Calculated properties

Compound  Space group  System  Theory  Remark  Result
MnTiV4O14  R-3, #148  -  r2SCAN+U  -  energy above the lowest-energy combination of other phases 15 meV per atom
Gd3Mg2AlSi2O12  I41/acd, #142  -  HSE06  -  calculated minimum direct band gap 5.31 eV
Tc9Al8Ge10  I4mm  -  r²SCAN  -  rigidity modulus 139 GPa; modulus of elasticity 335 GPa
MnW7O24  P-1, #2  -  r2SCAN+U  the magnetic order is undecided  total magnetic moment per atom 0.03 μB/atom
Ru5Os3PdPt (0001)  R3m, #160  -  RPBE  relaxed again to a volume 9% larger than its try's  energy of hydrogen adsorption with the revised Perdew–Burke–Ernzerhof (RPBE) functional -0.18 eV
Li6Be2O5  C2, #5  neutral beryllium vacancy defect (Vac(Be))  r²SCAN  -  total magnetic moment difference (cell with one vacancy minus perfect cell) 2 Bohr magnetons
GeSeS  Pc  -  a fit to the RPA's screening (on r2SCAN's bands)  -  inverse screening length 1.19 Å⁻¹
Mg3Si4O10(O2)  Cc  -  r2SCAN+rVV10  -  density 2.74 g/cm³; energy above the lowest-energy combination of other phases 118 meV per atom; E_coh 5.93 eV/atom
germanium(II) telluride (0 1 0)  Pca21, #29  -  r2SCAN+D4  perhaps lowered by a distortion  surface formation energy 0.35 J/m²
Mg4NiO5  Fdd2, #43  -  r²SCAN  -  average volume per atom 9.4 Å^3/atom
Y2O2Te  I4/mmm  -  HSE06  -  formation energy per atom -3.14 eV/atom
ScCuSb  P-6m2  -  r²SCAN  -  formation energy per atom -0.68 eV/atom
NaGeB3O7  Pna21  -  r²SCAN  -  rigidity modulus 20 GPa; modulus of elasticity 40 GPa
Li4Sr2CaSi2N6  Cm  (20-1) surface  r²SCAN  may be polar  surface formation energy 0.83 J/m²
Bi16AuZr15O56  P1, #1  -  r²SCAN  -  formation energy per atom -2.46 eV/atom
Ag6Be3Sn2MoTe11Br  Cm, #8  -  r2SCAN+rVV10  the magnetic order is undecided  highest magnetic moment on any atom 2.15 Bohr magnetons; net magnetization 0.05 T; ferromagnetic stabilization energy relative to the lowest competing magnetic order -2 meV per magnetic atom